Simulation summary

Formula; Space group; Functional; Result
monoclinic SrAgAu; C2/m; r2SCAN; electronic density of states N(E_F) with SO coupling 0.32 per eV per atom
rhombohedral SrLa2Pt; R3m; r2SCAN; "mean Bader charge on lanthanum atoms 0.94 e; mean Bader charge on platinum atoms -2.14 e"
AgBiSnSe4; Imma; r2SCAN+rVV10; "plasma energy ħω_p 0.38 eV; square root of the mean-square Fermi velocity 2.13 ×10⁵ m/s; product of resistivity and mean free path 894 ×10⁻¹⁶ Ω m²; smallest principal plasma frequency 0.32 eV; highest plasma frequency ω_p in any direction 0.43 eV; product of resistivity and electron mean free path along the most favourable axis 759 ×10⁻¹⁶ Ω m²"
rhombohedral AuScSe2; R-3m; r2SCAN+rVV10; ΔE(VB1–VB2) 0.00 eV
triclinic C16H12BrNO5S; P-1; r2SCAN+rVV10; "hole effective mass at 14° from the a axis 5.3 mₑ; effective hole mass along a direction tilted 14° from the normal to the a–b plane 11 mₑ"
rhombohedral Ti2N; R-3m; r2SCAN; "mean Bader charge on titanium atoms 0.99 e; mean Bader charge on nitrogen atoms -1.99 e"
monoclinic Rb2Cd2SeS2; C2/m; HSE06; calculated bandgap 1.78 eV
rhombohedral Mn3Nb(PO4)6; R3; r2SCAN+U; "n(O 2p) per atom summed over filled states 4.9; barycentre of the filled part of the O 2p band referenced to the Fermi energy -2.93 eV"
monoclinic Sr3Ge4Si2; C2/m; r2SCAN; resistivity–mean free path product along the worst axis 38.1 ×10⁻¹⁶ Ω m²
LaCoNi; Imma; r2SCAN; "elastic modulus c11 143 GPa; elastic modulus c12 53.6 GPa; elastic modulus c13 76.3 GPa; elastic modulus c22 120 GPa; elastic modulus c23 50.8 GPa; elastic modulus c33 144 GPa"
tetragonal LaZnGa3; I4mm; r2SCAN; "first-neighbor distance r(Zn–Ga) 2.45 Å; first-neighbor distance r(La–Ga) 3.30 Å"
trigonal RbScPuBr6; P-31c; r2SCAN+rVV10 shifted to the HSE06 gap; "calculated absorption onset energy minus bandgap 0.05 eV; E_onset (direct absorption, α = 10/μm) 0.86 eV; α at 589 nm (direct transitions only) 1.2 per μm; ideal PCE at 0.5 μm absorber thickness (direct transitions only) 19.9 %"